DFT results

r2SCAN+rVV10 run on adsorbate-free Pd(111), reaction NH3 → NH2* + H* (dissociative adsorption), 1.05 nm² supercell (remark: r2SCAN+rVV10's magnetism here may be an artefact) finished: Bader charge of the reacting Pd atom at the transition state = 0.20 e, Bader charge of the reacting N atom at the transition state = -0.99 e, Bader charge of the reacting H atom at the transition state = 0.08 e